r²SCAN predicts that LaSrN₂ (space group C2/m) has a mean Bader effective charge QB of Sr of 1.41 e, a mean Bader effective charge QB of La of 1.51 e and a mean Bader effective charge QB of N of -1.46 e.